Simulation summary

At the DFT (r2SCAN) level, an In atom (bonded to 4 O; to 5 O without the defect; 2.62 Å from the defect) at an O vacancy (charge +2; the missing O was bonded to 4 In; nearest metals In at 2.2 Å, In at 2.5 Å, In at 2.6 Å, In at 2.6 Å and Zn at 2.9 Å) in amorphous In-Zn oxide (In:Zn = 1:3) (remark: such values missed their lab check, which had only other elements; a learned potential made the glass) shows a C_Q(¹¹⁵In) of 375 MHz and an electric-field-gradient (EFG) asymmetry η of 0.32.
At the DFT (r2SCAN) level, an In atom (bonded to 5 O; to 6 O without the defect; 2.36 Å from the defect) at an O vacancy (charge +2; the missing O was bonded to 3 In and 1 Zn; nearest metals In at 2.3 Å, In at 2.4 Å, In at 2.4 Å, Zn at 2.7 Å and Ga at 3.6 Å) in a-In–Ga–Zn–O with cation ratio In:Ga:Zn = 4:1:1 (remark: such values missed their lab check, which had only other elements; a learned potential made the glass; includes a lasting rearrangement of the glass) shows a C_Q(¹¹⁵In) of -282 MHz and an electric-field-gradient (EFG) asymmetry η of 0.53.
At the r²SCAN with semicore states level, an In atom (bonded to 6 O at 2.09 to 2.37 Å) in amorphous InGaZnO4 (defect-free, quenched sample 4) (remark: such values missed their lab check, which had only other elements; a learned potential made the glass) shows a C_Q(¹¹⁵In) of 243 MHz.
At the DFT (r2SCAN) level, an In atom (bonded to 5 O at 2.06 to 2.31 Å) in amorphous In-Ga-Zn oxide (In:Ga:Zn = 2:1:1) (defect-free, quenched sample 1) (remark: such values missed their lab check, which had only other elements; a learned potential made the glass) shows a C_Q(¹¹⁵In) of -161 MHz and an electric-field-gradient (EFG) asymmetry η of 0.30.
At the DFT (r2SCAN) level, an In atom (with a share of the trapped electrons; neighbours O at 2.08, 2.12 and 2.15 Å; nearest metal In at 2.77 Å; 4.23 Å from the defect) at interstitial H (charge -1; as a hydroxyl; nearest metals Ga at 2.5 Å, Zn at 2.7 Å, In at 2.8 Å, Ga at 3.4 Å and Zn at 3.6 Å) in a-In–Ga–Zn–O with cation ratio In:Ga:Zn = 1:1:4 (remark: such values missed their lab check, which had only other elements; a learned potential made the glass; metals trap two of the electrons, and in HSE06 such forms are almost never as stable as charge +1; includes a lasting rearrangement of the glass) shows a C_Q(¹¹⁵In) of -270 MHz and an electric-field-gradient (EFG) asymmetry η of 0.45.
At the DFT (r2SCAN) level, an In atom (neighbours O at 2.01, 2.05, 2.08 and 2.11 Å; nearest metal Ga at 3.21 Å; 2.72 Å from the defect) at an O vacancy (charge +2; the missing O was bonded to 4 In; nearest metals In at 2.4 Å, In at 2.6 Å, In at 2.6 Å, In at 2.7 Å and Ga at 3.8 Å) in amorphous In-Ga-Zn oxide (In:Ga:Zn = 3:2:1) (remark: such values missed their lab check, which had only other elements; a learned potential made the glass; the sign means little, as η is near 1) shows a C_Q(¹¹⁵In) of 309 MHz and an electric-field-gradient (EFG) asymmetry η of 0.94.
At the HSE06 on r²SCAN geometries level, an In atom (bonded to 5 O; 3.85 Å from the defect) at an O vacancy holding two H (charge +2; as one H on metal and a hydroxyl; the missing O was bonded to 4 In; nearest metals In at 2.0 Å, In at 2.3 Å, In at 2.4 Å, In at 3.0 Å and In at 3.7 Å) in amorphous In2O3 (remark: such values missed their lab check, which had only other elements; a learned potential made the glass) shows a C_Q(¹¹⁵In) of -233 MHz.
According to LAK on r²SCAN geometries, an In atom (bonded to 5 O; 2.70 Å from the defect) at interstitial H (charge -1; as a hydroxyl; nearest metals Ga at 2.3 Å, In at 2.7 Å, Ga at 2.9 Å, In at 2.9 Å and Ga at 2.9 Å) in a-In–Ga–Zn–O with cation ratio In:Ga:Zn = 2:2:1 (remark: such values missed their lab check, which had only other elements; a learned potential made the glass; metals trap two of the electrons, and in HSE06 such forms are almost never as stable as charge +1) has a C_Q(¹¹⁵In) of -294 MHz.
According to LAK on r²SCAN geometries, an In atom (bonded to 5 O; to 6 O without the defect; 2.45 Å from the defect) at an O vacancy (charge +2; the missing O was bonded to 4 In; nearest metals In at 2.1 Å, In at 2.2 Å, In at 2.4 Å, In at 2.8 Å and In at 3.6 Å) in amorphous In-Zn oxide (In:Zn = 5:1) (remark: such values missed their lab check, which had only other elements; a learned potential made the glass) has a C_Q(¹¹⁵In) of -215 MHz.
At the DFT (r2SCAN) level, an In atom (bonded to 6 O at 2.08 to 2.40 Å) in amorphous In-Ga-Zn oxide (In:Ga:Zn = 2:1:2) (defect-free, quenched sample 1) (remark: such values missed their lab check, which had only other elements; a learned potential made the glass) shows a C_Q(¹¹⁵In) of 238 MHz and an electric-field-gradient (EFG) asymmetry η of 0.21.
At the LAK on r²SCAN geometries level, an In atom (bonded to 4 O; 2.74 Å from the defect) at interstitial H (charge -1; as H on metal; nearest metals In at 1.8 Å, In at 2.1 Å, In at 2.7 Å, Zn at 3.1 Å and Zn at 3.4 Å) in amorphous In-Zn oxide (In:Zn = 2:1) (remark: such values missed their lab check, which had only other elements; a learned potential made the glass; usually not the lowest form at this charge; the sign means little, as η is near 1) shows a C_Q(¹¹⁵In) of -194 MHz.
According to HSE06 on r²SCAN geometries, an In atom (with a share of the trapped electrons; neighbours O at 2.10, 2.24, 2.28, 2.31 and 2.35 Å; nearest metal Ga at 2.83 Å; 1.9 Å from the defect) at an O vacancy (charge 0; the missing O was bonded to 2 In and 2 Ga; nearest metals Ga at 1.8 Å, In at 1.9 Å, Ga at 2.2 Å, In at 2.7 Å and Ga at 3.3 Å) in indium gallium oxide (amorphous, 3 In per 1 Ga) (remark: such values missed their lab check, which had only other elements; a learned potential made the glass; it may ionize in a larger cell) has a C_Q(¹¹⁵In) of 176 MHz and an electric-field-gradient (EFG) asymmetry η of 0.53.
At the LAK on r²SCAN geometries level, an In atom (bonded to 5 O; to 4 O without the defect; 3.36 Å from the defect) at interstitial H (charge -1; as H on metal; nearest metals In at 1.8 Å, In at 2.6 Å, In at 3.2 Å, In at 3.4 Å and Ga at 3.4 Å) in a-In–Ga–Zn–O with cation ratio In:Ga:Zn = 1:2:1 (remark: such values missed their lab check, which had only other elements; a learned potential made the glass; usually not the lowest form at this charge) shows a C_Q(¹¹⁵In) of -325 MHz.
According to HSE06 on r²SCAN geometries, an In atom (bonded to 5 O; 3.05 Å from the defect) at an O vacancy (charge 0; the missing O was bonded to 3 Ga; nearest metals Ga at 1.5 Å, Ga at 1.7 Å, Ga at 2.5 Å, In at 3.0 Å and Ga at 3.3 Å) in indium gallium oxide (amorphous, 1 In per 1 Ga) (remark: such values missed their lab check, which had only other elements; a learned potential made the glass) has a C_Q(¹¹⁵In) of 280 MHz.
According to DFT (r2SCAN), an In atom (bonded to 5 O; 3.73 Å from the defect) at interstitial H (charge -1; as a hydroxyl; nearest metals In at 2.6 Å, Ga at 2.7 Å, In at 2.7 Å, In at 3.1 Å and Zn at 3.2 Å) in amorphous In-Ga-Zn oxide (In:Ga:Zn = 10:1:1) (remark: such values missed their lab check, which had only other elements; a learned potential made the glass; metals trap two of the electrons, and in HSE06 such forms are almost never as stable as charge +1; includes a lasting rearrangement of the glass) has a C_Q(¹¹⁵In) of -154 MHz and an electric-field-gradient (EFG) asymmetry η of 0.66.
According to HSE06 on r²SCAN geometries, an In atom (bonded to 5 O at 2.01 to 2.27 Å) in indium zinc oxide (amorphous, 1 In per 2 Zn) (undefected host, quenched structure no. 2) (remark: such values missed their lab check, which had only other elements; a learned potential made the glass) has a C_Q(¹¹⁵In) of -217 MHz.
At the HSE06 on r²SCAN geometries level, an In atom (bonded to 5 O at 2.07 to 2.22 Å) in a-In–Ga–Zn–O with cation ratio In:Ga:Zn = 3:1:1 (undefected host, quenched structure no. 3) (remark: such values missed their lab check, which had only other elements; a learned potential made the glass) shows a C_Q(¹¹⁵In) of -171 MHz.
At the DFT (r2SCAN) level, an In atom (bonded to 6 O at 2.12 to 2.38 Å) in a-In–Ga–Zn–O with cation ratio In:Ga:Zn = 3:1:2 (undefected host, quenched structure no. 2) (remark: such values missed their lab check, which had only other elements; a learned potential made the glass) shows a C_Q(¹¹⁵In) of 205 MHz and an electric-field-gradient (EFG) asymmetry η of 0.47.
According to DFT (r2SCAN), an In atom (bonded to 4 O and 1 H; to 5 O without the defect; 2.05 Å from the defect) at an O vacancy holding one H (charge -1; as H on metal; the missing O was bonded to 2 In, 1 Ga and 1 Zn; nearest metals In at 2.1 Å, Zn at 2.1 Å, Ga at 2.1 Å, In at 2.2 Å and Zn at 3.3 Å) in a-In–Ga–Zn–O with cation ratio In:Ga:Zn = 2:1:3 (remark: such values missed their lab check, which had only other elements; a learned potential made the glass; metals trap two of the electrons, and in HSE06 such forms are almost never as stable as charge +1; includes a lasting rearrangement of the glass) has a C_Q(¹¹⁵In) of -332 MHz and an electric-field-gradient (EFG) asymmetry η of 0.12.
According to HSE06 on r²SCAN geometries, an In atom (bonded to 5 O at 2.08 to 2.24 Å) in amorphous In-Ga-Zn oxide (In:Ga:Zn = 5:1:3) (defect-free, quenched sample 3) (remark: such values missed their lab check, which had only other elements; a learned potential made the glass) has a C_Q(¹¹⁵In) of -215 MHz.
At the HSE06 on r²SCAN geometries level, an In atom (bonded to 6 O; 2.39 Å from the defect) at an O vacancy (charge +2; the missing O was bonded to 2 In and 1 Ga; nearest metals Ga at 2.1 Å, In at 2.4 Å, In at 2.7 Å, Ga at 3.0 Å and Ga at 3.4 Å) in indium gallium oxide (amorphous, 1 In per 2 Ga) (remark: such values missed their lab check, which had only other elements; a learned potential made the glass) shows a C_Q(¹¹⁵In) of -203 MHz.
At the DFT (r2SCAN) level, an In atom (bonded to 6 O at 2.14 to 2.28 Å) in amorphous In-Ga-Zn oxide (In:Ga:Zn = 4:2:3) (defect-free, quenched sample 2) (remark: such values missed their lab check, which had only other elements; a learned potential made the glass) shows a C_Q(¹¹⁵In) of 89 MHz and an electric-field-gradient (EFG) asymmetry η of 0.73.
At the HSE06 on r²SCAN geometries level, an In atom (bonded to 6 O; 2.34 Å from the defect) at an O vacancy (charge +2; the missing O was bonded to 4 In; nearest metals In at 2.1 Å, In at 2.3 Å, In at 2.3 Å, In at 2.6 Å and Zn at 3.0 Å) in amorphous In-Zn oxide (In:Zn = 1:1) (remark: such values missed their lab check, which had only other elements; a learned potential made the glass) shows a C_Q(¹¹⁵In) of 186 MHz.